HSE06 + spin-orbit coupling predicts that electrons in NaCl·2H2O in P21/c has a maximum power factor divided by relaxation time at 300 K of 2.9 ×10¹⁰ W/(m K² s), a maximum power factor divided by relaxation time at 600 K of 8.0 ×10¹⁰ W/(m K² s) and a maximum power factor divided by relaxation time at 900 K of 15 ×10¹⁰ W/(m K² s).
r2SCAN predicts that BaThP2O8 in #15 has a dominant Raman mode frequency of 951 cm-1, an integrated intensity of the strongest Raman line as a percentage of the total of 25, a Raman efficiency of the strongest peak of 51 ×10⁻⁹ per cm per sr, a Raman efficiency summed over all modes of 200 ×10⁻⁹ per cm per sr and a directionally averaged high-frequency permittivity of 3.15.
HSE06 predicts that YNbO8Se2 in #64 has a high-frequency relative permittivity of 3.88, a refr. index of 1.97, a Δn of 0.223, a R (below Eg) of 0.106 and a clamped-ion polarisability of 19.0 Å³ per formula unit.
r2SCAN predicts that hcp nickel in #194 has a phonon cutoff frequency of 287 cm-1, an average phonon frequency of 193 cm-1, a Debye temp. (from avg. phonon frequency) of 371 K, a largest gap in the vibrational density of states (VDOS) of 0 cm-1, a zero-point energy (ZPE) of 36.0 meV per atom and a constant-volume specific heat capacity at 298 K of 0.394 J g⁻¹ K⁻¹. Measurements on Ni (phase not stated) find a Debye temperature of 375 K (100 to 300 K, calorimetric, chosen to fit specific heat at 100-300 K).